Simulation summary

| formula | symmetry | system | theory | remark | result |
|---|---|---|---|---|---|
| C | Fd-3m | S on C's site next to S on C's site, charge -1, spin 1/2, about Cs symmetry, nucleus: C with 4 C at 1.48 to 1.56 Å, 2.43 Å from the atom with the most spin, mean of 2 alike | PBEsol on HSE06 geometries | - | A_iso(¹³C) 34.3 MHz; ¹³C anisotropic hyperfine parameter b (A∥ = a + 2b) 1.41 MHz; N↑ − N↓ in the atom's Voronoi cell 0.014 electrons |
| 4H-SiC | - | Os at the Si position, 4H polytype, charge +2, spin 1, on the quasi-cubic site of Si, about C3v symmetry, nucleus: C with 3 Si at 1.92 to 1.94 Å and 1 Os at 1.94 Å, 1.94 Å from the atom with the most spin, mean of 3 alike | r2SCAN on HSE06 geometries | in a test radical the isotropic part was over 25% off the all-electron value | A_iso(¹³C) -3.90 MHz; ¹³C anisotropic hyperfine parameter b (A∥ = a + 2b) -1.69 MHz |
| BN | F-43m | C on N's site next to a vacancy of N, charge -1, spin 1/2, about Cs symmetry, nucleus: C with 4 B at 1.56 to 1.59 Å, part of the defect, 3.86 Å from the atom with the most spin | HSE06 | - | A_iso(¹³C) -3.32 MHz; ¹³C anisotropic hyperfine parameter b (A∥ = a + 2b) 0.66 MHz; N↑ − N↓ in the atom's Voronoi cell -0.001 electrons |
| β-Ga2O3 | C2/m, monoclinic | C at the O position, charge -1, spin 1/2, on the O site with 3 Ga at a mean 1.87 Å, about Cs symmetry, nucleus: C with 3 Ga at 1.87 to 1.90 Å, part of the defect and with the most spin | r2SCAN on HSE06 geometries | in a test radical the isotropic part was over 25% off the all-electron value | A_iso(¹³C) 154 MHz; ¹³C anisotropic hyperfine parameter b (A∥ = a + 2b) 70.9 MHz |
| o-HfO2 | Pca2_1, orthorhombic | Zr at the Hf position neighboring C at the O position, charge +1, spin 1/2, on the O site with 4 Hf at a mean 2.18 Å, about C1 symmetry, nucleus: C with 1 O at 1.43 Å, 3 Hf at 2.22 to 2.52 Å and 1 Zr at 2.25 Å, part of the defect and with the most spin | DD-PBE0 on HSE06 geometries | the electron may be partly the host's own | A_iso(¹³C) 52.4 MHz; ¹³C anisotropic hyperfine parameter b (A∥ = a + 2b) 62.5 MHz; N↑ − N↓ in the atom's Voronoi cell 0.640 electrons |
| monoclinic ZrO2 | P21/c | C on O's site next to Ge on Zr's site, charge +1, spin 1/2, on the O site with 4 Zr at a mean 2.21 Å, about C1 symmetry, nucleus: C with 1 O at 1.41 Å, 1 Ge at 1.90 Å and 2 Zr at 2.33 to 2.72 Å, part of the defect and with the most spin | HSE06 | this charge is never the stable one | A_iso(¹³C) 101 MHz; ¹³C anisotropic hyperfine parameter b (A∥ = a + 2b) 68.0 MHz; N↑ − N↓ in the atom's Voronoi cell 0.724 electrons; N_s↑ − N_s↓ in the atom's PAW sphere 0.027 electrons; p-orbital spin population in the atom's PAW sphere 0.364 electrons |
| 2H-AlN | - | C at the N position neighboring Be at the Al position, charge -1, spin 1/2, about C3v symmetry, nucleus: C with 3 Al at 1.90 Å, part of the defect and with the most spin | HSE06 | - | A_iso(¹³C) 37.2 MHz; ¹³C anisotropic hyperfine parameter b (A∥ = a + 2b) 55.8 MHz; N↑ − N↓ in the atom's Voronoi cell 0.651 electrons; N_s↑ − N_s↓ in the atom's PAW sphere 0.016 electrons; p-orbital spin population in the atom's PAW sphere 0.313 electrons |